[r2SCAN meta-GGA] ordered Hf0.5Ti0.5N (space group Pmmn, no. 59), vanadium on the Ti site, 1 of 8 replaced: electronic DOS in a window of about ±0.4 eV centered on the Fermi energy = 0.355 states/eV per atom
[GGA-PBE] TiNbCN (space group I-4m2, no. 119), B on the N site (next to 4 Nb and 2 Ti), 25% B substitution: electronic DOS in a window of about ±0.4 eV centered on the Fermi energy = 0.329 states/eV per atom
[GGA-PBE] Fe7Pd (space group Im-3m, no. 229): electronic DOS in a window of about ±0.4 eV centered on the Fermi energy = 0.842 states/eV per atom, spin polarization near the Fermi level = -33.26 %, largest single-site spin moment (m_max) = 2.685 μ_B
[GGA-PBE] Fe3GeC (space group Pm-3m, no. 221): electronic DOS in a window of about ±0.4 eV centered on the Fermi energy = 0.895 states/eV per atom
[r2SCAN+rVV10] HfPtS2Te2 (space group Pm, no. 6): electronic DOS in a window of about ±0.4 eV centered on the Fermi energy = 0.147 states/eV per atom
[WC] Sr2ZrRuO6 (space group P4/mmm): electronic DOS in a window of about ±0.4 eV centered on the Fermi energy = 0.337 states/eV per atom, spin polarization near the Fermi level = -15.03 %, largest single-site spin moment (m_max) = 0.938 μ_B
[rSCAN] HfMoN2 (space group P-6), Zr substituting for Hf (3-fold site), 16.7% Zr: electronic DOS in a window of about ±0.4 eV centered on the Fermi energy = 0.198 states/eV per atom
[vdW-DF-C09] NbSeS (space group P-1, no. 2) (remark: doubtful): electronic DOS in a window of about ±0.4 eV centered on the Fermi energy = 0.687 states/eV per atom
[GGA-PBEsol] tetragonal WSi2 (space group I4/mmm), neutral Si-on-W antisite, 27-atom cell: electronic DOS in a window of about ±0.4 eV centered on the Fermi energy = 0.231 states/eV per atom
[GGA-PBE] Li3Ag (space group P63/mmc, no. 194), Pd on the Ag site, 25% Pd substitution: electronic DOS in a window of about ±0.4 eV centered on the Fermi energy = 0.352 states/eV per atom
[GGA-PBE] rock-salt HfN (space group Fm-3m), Zr substituting for Hf, 6.25% Zr: electronic DOS in a window of about ±0.4 eV centered on the Fermi energy = 0.302 states/eV per atom
[AM05] Fe7CoNi6 (space group P4/mmm), Cu substituting for Ni (site 2 of 3), 16.7% Cu: electronic DOS in a window of about ±0.4 eV centered on the Fermi energy = 0.978 states/eV per atom, spin polarization near the Fermi level = -23.88 %, cell spin magnetic moment = 22.03 μ_B, largest single-site spin moment (m_max) = 2.554 μ_B
[PBE+D3(BJ)] MgLaGa (space group P-62m, no. 189): electronic DOS in a window of about ±0.4 eV centered on the Fermi energy = 0.537 states/eV per atom
[r2SCAN meta-GGA] Ti3CrN4 (space group P4/mmm), S substituting for N (next to 1 Cr and 5 Ti), 1 in 16: electronic DOS in a window of about ±0.4 eV centered on the Fermi energy = 0.418 states/eV per atom, spin polarization near the Fermi level = 0.45 %, cell spin magnetic moment = 0.615 μ_B, largest single-site spin moment (m_max) = 2.828 μ_B
[GGA-PBE] Ba2PdO3 (space group Immm, no. 71), neutral O self-interstitial, simulation box of 30 atoms: electronic DOS in a window of about ±0.4 eV centered on the Fermi energy = 0.231 states/eV per atom
[GGA-PBE] Co3PtGeSi3 (space group R3, no. 146) (remark: doubtful: the average over energy may be far from the value at the Fermi level itself, and can even change the other way): electronic DOS in a window of about ±0.4 eV centered on the Fermi energy = 0.398 states/eV per atom
[GGA-PBE] MoIr (space group P-6m2, no. 187), neutral interstitial N, simulation box of 36 atoms: electronic DOS in a window of about ±0.4 eV centered on the Fermi energy = 0.735 states/eV per atom
[GGA-PBE] CoFe (space group R-3m, no. 166) (remark: doubtful): electronic DOS in a window of about ±0.4 eV centered on the Fermi energy = 0.689 states/eV per atom, spin polarization near the Fermi level = -57.16 %
[DFT-LDA] CSi7 (space group P1, no. 1), neutral Si vacancy defect (site 6 of 7), -0.75% biaxial strain in the (001) plane of the ordered structure, 32-atom supercell: electronic DOS in a window of about ±0.4 eV centered on the Fermi energy = 0.214 states/eV per atom
[r2SCAN+SOC] Ge3C (space group C2/m, no. 12), Sb on the Ge site (4-fold site), 16.7% Sb substitution: electronic DOS in a window of about ±0.4 eV centered on the Fermi energy = 0.145 states/eV per atom
[r2SCAN meta-GGA] WTaGe2Si2 (space group F222, no. 22): electronic DOS in a window of about ±0.4 eV centered on the Fermi energy = 0.342 states/eV per atom
[GGA-PBEsol] PtTe (space group R-3m), neutral Pt interstitial, 28-atom cell: electronic DOS in a window of about ±0.4 eV centered on the Fermi energy = 0.463 states/eV per atom
[r2SCAN meta-GGA] In3P2As (space group P-3m1, no. 164): electronic DOS in a window of about ±0.4 eV centered on the Fermi energy = 0.423 states/eV per atom
[GGA-PBEsol] ordered Hf0.5Zr0.5N (space group P-6m2, no. 187), O on the N site, -1.2% equibiaxial strain parallel to (0001), O doping level 5.56%: electronic DOS in a window of about ±0.4 eV centered on the Fermi energy = 0.263 states/eV per atom
[GGA-PBE] LiRuZn2 (space group Fm-3m), neutral Ru-on-Li antisite, 32-atom cell: electronic DOS in a window of about ±0.4 eV centered on the Fermi energy = 0.631 states/eV per atom
[SCAN] TiSb2 (space group I4/mcm), neutral Ti interstitial, 24-atom cell: electronic DOS in a window of about ±0.4 eV centered on the Fermi energy = 0.549 states/eV per atom
[GGA-PBEsol] β1-NiZn (space group P4/mmm): electronic DOS in a window of about ±0.4 eV centered on the Fermi energy = 0.357 states/eV per atom
[PBEsol+D3(BJ)] body-centered cubic Na (remark: doubtful): electronic DOS in a window of about ±0.4 eV centered on the Fermi energy = 0.481 states/eV per atom
[GGA-PBEsol] TaCuAl (space group Amm2, no. 38), neutral Cu antisite on the Al site (next to 4 Al, 2 Cu and 6 Ta), simulation box of 36 atoms (remark: doubtful): electronic DOS in a window of about ±0.4 eV centered on the Fermi energy = 0.634 states/eV per atom
[GGA-PBE] PtPdCo2Si3Ge (space group Pm, no. 6): electronic DOS in a window of about ±0.4 eV centered on the Fermi energy = 0.310 states/eV per atom, mixing energy relative to PtPdCo2Si4 and PtPdCo2Ge4 in the Pm structure = 10.03 meV atom⁻¹
[DFT-LDA] PdCo2IrSi8 (space group P2/m, no. 10): electronic DOS in a window of about ±0.4 eV centered on the Fermi energy = 0.269 states/eV per atom, mixing energy relative to PdCo3Si8 and PdIr3Si8 in the Cmmm structure = 12.76 meV atom⁻¹
[RPBE] bcc W: electronic DOS in a window of about ±0.4 eV centered on the Fermi energy = 0.474 states/eV per atom